1. Hf3N2(10-11) slab in No. 167, 4.6 Å thin film: LDA (remark: doubtful) work function 2.9 eV
2. Co2GaGe2 in P-3m1, (0001) surface, 4.7 Å film: r2SCAN+rVV10 (remark: doubtful) work function 5.0 eV
3. PdPtFeV(100) slab in No. 119, 3.8 Å thin film: r2SCAN+rVV10 work function 4.6 eV
4. Hf6ZrTi2 in P6/mmm, (10-10) surface, 12.6 Å film: r2SCAN work function 3.3 eV